SiGe (F-43m) with V on 6.25% of the Si sites (1.5×10²¹ cm⁻³), ordered alloy, periodic array of neutral dopants, at the undoped r2SCAN lattice, no spin-orbit coupling / LAK on r²SCAN geometries (remark: not checked against measurements) / magnetic moment per dopant 2.8 μB / magnetic moment on V 2.29 μB / magnetic moment on V's neighbors -0.08 μB
GaN:Hg (P63mc, [Hg] = 2.7×10²¹ cm⁻³, 6.25% of Ga sites), periodic array of neutral dopants, at the undoped r2SCAN lattice, no spin-orbit coupling / r²SCAN (remark: not checked against measurements) / magnetic moment per dopant 1 μB / magnetic moment on Hg 0.10 μB / magnetic moment on Hg's neighbors 0.66 μB
Ce-substituted α-Ga2O3 (R-3c) ([Ce] = 1.3×10²¹ cm⁻³, 3.12% of Ga sites), periodic array of neutral dopants, at the undoped r2SCAN lattice, no spin-orbit coupling / r²SCAN (remark: not checked against measurements; dopant states pin the Fermi level, so the carrier count is an estimate) / magnetic moment per dopant 0.91 μB / magnetic moment on Ce 0.81 μB / magnetic moment on Ce's neighbors -0.03 μB
GaN:Ca (P63mc, [Ca] = 2.7×10²¹ cm⁻³, 6.25% of Ga sites), periodic array of neutral dopants, at the undoped r2SCAN lattice, no spin-orbit coupling / r²SCAN (remark: not checked against measurements) / magnetic moment per dopant 1 μB / magnetic moment on Ca 0.06 μB / magnetic moment on Ca's neighbors 0.68 μB